Simulation summary

Task: estimate the HSE06 on r²SCAN geometries result for an O atom (neighbours Ga at 1.79 Å (which has 3 O), Ga at 2.02 Å (5 O), Ga at 2.16 Å (5 O); 3.0 Å from the defect) at an O vacancy (charge +1; the missing O was bonded to 3 Ga; nearest metals Ga at 1.5 Å, Ga at 1.7 Å, Ga at 3.0 Å, Ga at 3.2 Å and Ga at 3.6 Å) in amorphous Ga-Zn oxide (Ga:Zn = 5:1) (remark: not checked against measurements; a learned potential made the glass; this form is never the stable one in HSE06).
Answer: A_iso(¹⁷O) -24.1 MHz, principal ¹⁷O hyperfine coupling constant of smallest magnitude -9.4 MHz, principal ¹⁷O hyperfine coupling constant of intermediate magnitude -10.7 MHz and principal ¹⁷O hyperfine coupling constant of largest magnitude -52.3 MHz

Q: What does HSE06 on r²SCAN geometries give for a Zn atom (bonded to 5 O; 3.43 Å from the defect) at an O vacancy holding one H (charge +1; as H on metal; the missing O was bonded to 1 In, 1 Ga and 2 Zn; nearest metals Zn at 1.8 Å, Zn at 1.9 Å, In at 2.2 Å, Ga at 2.3 Å and Zn at 3.4 Å) in In-Ga-Zn oxide (amorphous, 2:1:3 metal atomic ratio) (remark: such values missed their lab check; a learned potential made the glass)?
A: The ⁶⁷Zn C_Q is 25.9 MHz.

Task: estimate the HSE06 result for a Ge vacancy near the SiO₂/Si₀.₅Ge₀.₅(001) interface (Si₀.₅Ge₀.₅ strained to Si) (4.9 Å into the Si0.5Ge0.5 from interface 2, at a site bonded to 2 Ge + 2 Si) (remark: one site in one model).
Answer: net spin moment, q = -1 1 Bohr magnetons, shortest interatomic distance across the vacant site, Si-Ge, for charge state q = -1 2.89 Å and largest Hirshfeld atomic magnetic moment, on Si, in charge state -1 0.22 Bohr magnetons

Task: estimate the r²SCAN on HSE06 geometries result for a magnesium–tungsten defect pair (Mg_Hf–W_Hf) in monoclinic HfO₂ (space group P2₁/c) (charge +1, spin 1/2, about C1 symmetry, nucleus: O with 1 Mg at 2.16 Å and 2 Hf at 2.17 to 2.24 Å, with the most spin) (remark: this charge is never the stable one).
Answer: nuclear quadrupole coupling constant of ¹⁷O -13.7 MHz and local spin population from Voronoi analysis 0.795 electrons

Task: estimate the all-electron r²SCAN ΔSCF on r²SCAN+rVV10 geometries result for an O atom (bonded to 2 C) of gaseous diethyl ether (Et2O) (isolated molecule).
Answer: shift in O 1s core ionisation energy relative to oxygen attached to 2 H in H₂O gas -1.81 eV

Task: estimate the PBEsol on rescaled r²SCAN geometries result for carbon trapped by the silicon vacancy in RhSi (space group Pnma) (remark: not checked against measurements).
Answer: base-10 logarithm of the number of vacancies per host atom needed to bind half of the carbon atoms at 100 °C -32.5, base-10 logarithm of the number of vacancies per host atom needed to bind half of the carbon atoms at 400 °C -18.3 and base-10 logarithm of the number of vacancies per host atom needed to bind half of the carbon atoms at 800 °C -11.7

Q: What does HSE06 on r²SCAN geometries give for an O atom (bonded to 1 In and 2 Ga; 2.74 Å from the defect) at interstitial H (charge -1; as a hydroxyl; nearest metals Ga at 2.3 Å, Ga at 2.5 Å, In at 2.6 Å, Ga at 2.6 Å and In at 2.9 Å) in amorphous In-Ga-O with In:Ga = 1:1 (remark: such values missed their lab check; a learned potential made the glass; metals trap two of the electrons, and in HSE06 such forms are almost never as stable as charge +1; includes a lasting rearrangement of the glass)?
A: The ¹⁷O quadrupole coupling constant (C_Q) is 6.19 MHz.

Q: What does r²SCAN+rVV10 give for an adatom of Ni on free-standing monolayer GeSe (puckered) (remark: depends on the cell's size; an unsure charge correction; such values missed their lab check)?
A: The (+2/+1) defect level above the top of the valence band is -0.51 eV, the (+2/+1) defect level below the bottom of the conduction band is 2.12 eV and the (+2/+1) transition level referenced to vacuum is -5.50 eV.